{"formula": "hexagonal WTaN₂", "sg": "P6̄m2", "case": "point defect O_N, 25% O-doped", "xc": "r2SCAN", "electronic DOS in a window of about ±0.4 eV centered on the Fermi energy [states/eV per atom]": 0.284}
{"formula": "hexagonal Al₅Ni₂", "sg": "P6₃/mmc", "xc": "LDA", "electronic DOS in a window of about ±0.4 eV centered on the Fermi energy [states/eV per atom]": 0.347}
{"formula": "monoclinic Mo₆C₅", "sg": "C2/m", "case": "point defect B_C (site 2 of 3), site fraction 1/15", "xc": "r2SCAN+SOC", "electronic DOS in a window of about ±0.4 eV centered on the Fermi energy [states/eV per atom]": 0.551}
{"formula": "rhombohedral Sb", "sg": "R-3m", "case": "Ge substituting for Sb, 12.5% Ge", "xc": "MS2", "remark": "doubtful", "electronic DOS in a window of about ±0.4 eV centered on the Fermi energy [states/eV per atom]": 0.339}
{"formula": "monoclinic In₃Sn₄SbSe₁₀", "sg": "Pm", "xc": "PBEsol", "electronic DOS in a window of about ±0.4 eV centered on the Fermi energy [states/eV per atom]": 0.281, "E_mix (ref. Sn₂Sb₂Se₅ and Sn₂In₂Se₅, both Cm) [meV per atom]": 3.232}
{"formula": "TaNbW12", "sg": "Cmmm", "xc": "r2SCAN", "electronic DOS in a window of about ±0.4 eV centered on the Fermi energy [states/eV per atom]": 0.376}
{"formula": "hexagonal MoTaS₂Te₂", "sg": "P6̄m2", "xc": "PBE+D3(BJ)", "electronic DOS in a window of about ±0.4 eV centered on the Fermi energy [states/eV per atom]": 0.521}
{"formula": "cubic CoFeCrSi", "sg": "F4̄3m", "case": "point defect V_Cr×, supercell size: 32 atoms", "xc": "PBE", "remark": "doubtful", "electronic DOS in a window of about ±0.4 eV centered on the Fermi energy [states/eV per atom]": 0.791, "spin polarization near the Fermi level [%]": 5.55, "total spin magnetic moment of the cell [Bohr magnetons]": 22.5, "maximum site-projected spin moment [Bohr magnetons]": 2.563}
{"formula": "Si2CGe", "sg": "P-4m2", "case": "neutral Si-on-Ge antisite, under -1% of biaxial strain in the (001) plane (on the ordered crystal's own axes), 32-atom cell", "xc": "PBE", "electronic DOS in a window of about ±0.4 eV centered on the Fermi energy [states/eV per atom]": 0.187}
{"formula": "orthorhombic Zn₄Sr₃Sb₄", "sg": "Immm", "xc": "PBEsol", "electronic DOS in a window of about ±0.4 eV centered on the Fermi energy [states/eV per atom]": 0.358}
{"formula": "tetragonal NiCo₂Si₆", "sg": "I4/mmm", "case": "point defect Si_Co×, supercell size: 45 atoms", "xc": "PBE", "electronic DOS in a window of about ±0.4 eV centered on the Fermi energy [states/eV per atom]": 0.226}
{"formula": "NbTi3O8", "sg": "Cmmm", "xc": "LAK", "electronic DOS in a window of about ±0.4 eV centered on the Fermi energy [states/eV per atom]": 0.498}
{"formula": "orthorhombic RuSrO₃", "sg": "Cmcm", "case": "point defect N_O (5-fold site), 8.33% N-doped", "xc": "PBEsol", "electronic DOS in a window of about ±0.4 eV centered on the Fermi energy [states/eV per atom]": 0.580}
{"formula": "cubic Na₅C₃N₆", "sg": "Im3̄m", "xc": "PBE", "remark": "doubtful: the average over energy may be far from the value at the Fermi level itself, and can even change the other way", "electronic DOS in a window of about ±0.4 eV centered on the Fermi energy [states/eV per atom]": 0.362}
{"formula": "monoclinic Nb₂Zr₄CN₅", "sg": "P2/m", "case": "near configuration", "xc": "LDA (VWN)", "electronic DOS in a window of about ±0.4 eV centered on the Fermi energy [states/eV per atom]": 0.346}
{"formula": "RuPtAl2", "sg": "Fm-3m", "xc": "r2SCAN", "electronic DOS in a window of about ±0.4 eV centered on the Fermi energy [states/eV per atom]": 0.295}